Computed values

Crystal & System & Method & Remark & Result \\
\hline
gas-phase dissociation c-C4H2F6 → C4H2F5 (SMILES F[C]1CC(F)(F)C1(F)F) + F & parent molecule: 1,1,2,2,3,3-hexafluorocyclobutane & r2SCAN-D4//ωB97X-D3(BJ) & not checked against measurements & bond dissociation energy D_0 4.89 eV \\
chlorinated monoclinic HfO₂(1̄11) surface at a Cl coverage of 9.2 nm⁻² & reaction Hf(acac)3* + Cl* + Hacac(g) → Hf(acac)4* + HCl(g) at a top Hf atom (originally bonded to 4 O and 3 Cl), 1.31 nm² cell & ωB97M-V//r2SCAN+rVV10 & not checked against measurements; a state may be metastable; crowded by its periodic images; includes the strain of a crowded layer; may include a rearrangement of the surface & ligand uptake energy (negative = exothermic) 0.11 eV \\
hydroxylated monoclinic ZrO2(-111), with 4.5 bridging OH per nm², carrying the product of O-H* + MoO2Cl2 → O-MoO2Cl* + HCl & reaction MoO2Cl* + H2 → MoHO2* + HCl, 1.33 nm² cell, gas at 10 Pa & transition-state theory on HSE06-D3(BJ)//r2SCAN+rVV10 & not checked against measurements; the precursor's own reaction is doubtful & kB T² d ln k/dT for the reaction from the adsorbed state at 250 °C 1.65 eV; log10(k/s⁻¹) from the adsorbed state at 250 °C -4.2; log10(k_rev/s⁻¹) at 250 °C 9.8; Arrhenius activation energy for desorption of the gaseous product at 250 °C 0.23 eV; log10 of the rate coefficient for desorption of the gaseous product in s⁻¹ at 250 °C 12.6; log10 of the reactive sticking coefficient at 250 °C -17.2 \\
formation of cyclo[C(CH₂CH₃)CH₂CH₂CHCH]* and H* from cyclo[C(CH₂CH₃)CH₂CH₂CH₂CH]* on the Mo(110) facet & - & r2SCAN+rVV10//rev-vdW-DF2 & not checked against measurements & ΔE_rxn (species adsorbed separately) -0.59 eV \\
the reaction C2H4* → 2 CH2* on Si-terminated CoSi2(111) & - & harmonic transition-state theory on rev-vdW-DF2 & this method missed its lab check on barriers; the barrier may be too low, as DFT didn't follow the whole path & log10 of the forward rate constant in s⁻¹ at 200 °C 5.9; log10 of the forward rate constant in s⁻¹ at 300 °C 7.2; log10 of the forward rate constant in s⁻¹ at 400 °C 8.1; 300 °C reverse rate constant per site at unit coverages, log10(k/s⁻¹) 6.3; common logarithm of the reaction probability per molecule striking the surface from the gas at 300 °C -3.5 \\
Si(110) covered with hydrogen except at the reacting site & band of the Si-H stretch of SiH bonded to three Si (2 modes per cell) at the reacting site before the step SiH2Cl2(g) → SiHCl2* + H* (at two bonded surface atoms (bare Si and bare Si)), 1.3 nm² cell & r2SCAN+rVV10 & - & min. harmonic freq. in the band 2133 1/cm; harmonic wavenumber of the highest mode in the band 2145 1/cm \\
a-In-Zn-O (cation ratio In:Zn = 2:1) & Zn atom (neighbours O at 2.04, 2.04, 2.07 and 2.20 Å; H at 1.72 Å; nearest metal Zn at 2.86 Å; 1.72 Å from the defect) at an O vacancy holding two H (charge +2; as one H on metal and a hydroxyl; the missing O was bonded to 2 In and 2 Zn; nearest metals In at 2.0 Å, Zn at 2.1 Å, In at 2.7 Å, Zn at 3.3 Å and Zn at 3.4 Å) & HSE06 ΔSCF on r2SCAN geometries & not checked against measurements; a learned potential made the glass; without the cell's charged background, about 0.2 eV higher per unit of positive charge & Zn 2p core-level shift (CLS) from the mean Zn binding energy in the pristine film -0.02 eV \\
the gas-phase oxidative addition PtCl2(CO) + NH3 → PtH(NH2)Cl2(CO) & - & ωB97X-D3(BJ) & - & entropy change of the reaction at 298 K and 1 bar -153.3 J/(mol K); ΔZPE_rxn 2.8 kJ/mol \\